r2SCAN+rVV10 gives the SnS-type monolayer Sn$_{2}$STe with Sn and S in the upper half and Sn and Te in the lower half (relaxed from a polar start) (remark: not checked against measurements) an in-plane lattice constant along armchair of 4.700 Å, a lattice parameter in the zigzag direction of 4.212 Å, a vertical distance between the topmost and bottommost atoms of 2.84 Å, an off-centre shift of the cations in the armchair direction of 0.455 Å, an in-plane 2D electric polarization of 336 pC/m and an out-of-plane electrostatic potential difference Δφ, vacuum above minus below of 0.036 V.